Calculated properties

## gaseous SnMe3(CH2Ph), name: (benzyl)trimethyltin
G0W0@ωB97X-D3(BJ)//ωB97X-D3(BJ) results
remark: not checked against measurements
BE of occupied level 2 (levels counted from the highest, degeneracies grouped): 9.0 eV
BE of occupied level 3 (levels counted from the highest, degeneracies grouped): 10.1 eV
BE of occupied level 4 (levels counted from the highest, degeneracies grouped): 10.5 eV
BE of occupied level 5 (levels counted from the highest, degeneracies grouped): 12.0 eV
BE of occupied level 6 (levels counted from the highest, degeneracies grouped): 12.5 eV
BE of occupied level 7 (levels counted from the highest, degeneracies grouped): 13.3 eV